θ-Al2O3 (C2/m), N on O's site next to Si on Al's site, in its lowest form at each charge
functional: r²SCAN
remark: not checked against measurements
relaxation volume (charge +1, Fermi level at the valence band top): 0.3 Å³
relaxation volume (charge +1, Fermi level at the conduction band bottom): 7.5 Å³

otherwise clean GaP(001) 2×4 surface with mixed dimers, reaction AsH3(g) + Cl* → AsH2* + HCl(g) (exchange with a surface group; the molecule's H atom bonds to the surface group's Cl atom, and the rest of the molecule stays on the surface) at a surface Ga atom, a neighbouring P bears H, 2.36 nm² cell
functional: r2SCAN+rVV10
remark: not checked against measurements
reaction energy (from the separated reactants to the separated products): 0.56 eV
reaction energy (from the separated reactants to the adsorbed products, before desorption): 0.22 eV
desorption energy of the gaseous product: 0.34 eV

monoclinic ZrO2 (P21/c), Cd on Zr's site, charge -1, spin 1/2, about C1 symmetry, nucleus: O with 2 Zr at 2.10 to 2.15 Å, 1 O at 2.39 Å and 1 Cd at 2.48 Å, with the most spin
functional: r2SCAN on HSE06 geometries
remark: this charge is never the stable one; in a test radical the isotropic part was over 25% off the all-electron value
isotropic ¹⁷O hyperfine coupling a: -80.6 MHz
axial ¹⁷O hyperfine coupling b (A∥ = a + 2b): -100 MHz

pristine Ta(110), C atom (in C10H8Mg; bonded to 2 C and Mg, and to 3 Ta of the surface; one of 2 alike) of reacted MgCp2 (split into C10H8Mg (on Ta) and 2 × H (on Ta)), coverage 0.81 per nm²
functional: r2SCAN on r2SCAN+rVV10 geometries
remark: other products may be lower
Bader charge of C (ground state): -0.77 e
Bader charge of C (with the core hole, counting its charge): -1.39 e
adsorbate's gain of Bader electrons with the core hole (which overstates the charge transfer): 0.80

a Si vacancy near the interface of SiO2 on Si0.75Ge0.25(110) strained to Si, 2.6 Å into the Si0.75Ge0.25 from interface 2, at a site bonded to 2 Ge + 2 Si, Fermi level at the VBM of Si0.75Ge0.25, against Si
functional: HSE
remark: one site in one model; includes a wider rearrangement of the stack; not checked against measurements
formation energy (charge 0): 3.48 eV

2H-MoSe2, Pt interstitial (Pt_i)
functional: DD-RSH-CAM
remark: this charge state isn't settled
distance from the Pt atom to its nearest neighbour, Se (charge +1): 2.32 Å

oxygen-doped 2H-MoSe2 (P63/mmc) at a doping concentration of 2.0×10²¹ cm⁻³ (6.25% of Se sites), bulk layered crystal, periodic array of neutral dopants, at the undoped r2SCAN+rVV10 lattice, no spin-orbit coupling
functional: LAK on r2SCAN+rVV10 geometries
remark: not checked against measurements
number of free carriers per dopant in the host's bands: 0.00

amorphous Ga-Zn oxide (Ga:Zn = 5:1), H atom (of a hydroxyl; nearest O at 0.967 and 2.47 Å; its O has Ga at 2.02 Å (which has 5 O), Ga at 2.04 Å (5 O)) at interstitial H (charge -1; as a hydroxyl; nearest metals Ga at 2.4 Å, Ga at 2.5 Å, Ga at 2.9 Å, Ga at 3.0 Å and Ga at 3.2 Å)
functional: HSE06 on r2SCAN geometries
remark: such values missed their lab check, which had only other elements; a learned potential made the glass; metals trap two of the electrons; includes a lasting rearrangement of the glass
quadrupole coupling C_Q of ²H: 0.301 MHz
field-gradient asymmetry η: 0.02

CuI (F-43m), in tension along [110], other stresses relaxed
functional: r²SCAN
transverse strain (perpendicular to the load and to [001], at 15% tensile strain): 1.8 %

diamond-cubic Ge (Fd-3m), Mn interstitial (Mn_i), at the measured lattice, charge +1, spin 2, about C3v symmetry, nucleus: Ge with 4 Ge at 2.45 Å, 4.91 Å from the atom with the most spin
functional: HSE
remark: the isotropic part lacks core polarization
isotropic ⁷³Ge hyperfine coupling a: 3.83 MHz
axial ⁷³Ge hyperfine coupling b (A∥ = a + 2b): -0.11 MHz

amorphous In-Ga-Zn-O (In:Ga:Zn = 1:3:6), O atom (bonded to 1 Ga and 2 Zn; to 1 In, 1 Ga and 2 Zn without the defect; 1.82 Å from the defect) at interstitial H (charge -1; as a hydroxyl; nearest metals Zn at 2.6 Å, Zn at 2.6 Å, Zn at 2.6 Å, Ga at 2.7 Å and Zn at 2.7 Å)
functional: r²SCAN
remark: not checked against measurements; a learned potential made the glass; metals trap two of the electrons, and in HSE06 such forms are almost never as stable as charge +1; includes a lasting rearrangement of the glass; without the cell's charged background, about 0.2 eV higher per unit of positive charge; with the core hole its sign may differ
initial-state O 1s binding-energy shift (relative to its element's mean in the defect-free film): -0.09 eV
initial-state O 1s binding-energy shift (relative to the same atom without the defect): 0.06 eV

entrance-channel complex of the gas-phase NiCl2 + CH3OH → NiH(CH3O)Cl2 oxidative addition, triplet
functional: r2SCAN-D4//ωB97X-D3(BJ)
remark: not checked against measurements
enthalpy at 298 K relative to the separated reactants: -89.9 kJ/mol

β-Si3N4(0001) with 6.0 NH2/nm² and 6.0 NH/nm², band of the N-C stretch of CH2 bonded to C and N (mixed with the N-C stretch of CH3 bonded to N; the higher in wavenumber of 2 such; 3 modes per cell) at the reacting site after the step N-H* + Hf(NEtMe)4 → N-Hf(NEtMe)3* + HNEtMe, 1.5 nm² cell
functional: rev-vdW-DF2
remark: not checked against measurements; the product may have lower forms
infrared intensity (per cell, field normal to the surface): 10 km/mol

the reaction SiClOCH(CH3)2* → CH3CH(CH3)O* + SiCl* on Si/Ti-terminated Ti5Si3(0001)
functional: optB88-vdW//rev-vdW-DF2
remark: not checked against measurements; the program warned about an electronic state
reaction energy (each species adsorbed separately): -0.59 eV

rock-salt MgO, B–Ga complex (B_Mg–Ga_Mg), charge +2, atom: B with 3 O at 1.41 Å and 3 Mg at 2.44 Å, part of the defect
functional: PBEsol ΔSCF on r2SCAN geometries
remark: such values missed their lab check, which had only other elements
core-level B 1s binding-energy shift (relative to B on Mg's site at charge +1): 0.27 eV

H monomer on Ag(110)
functional: GGA-PBEsol
remark: not checked against measurements
adsorption energy from the free atom (negative if bound): -2.264 eV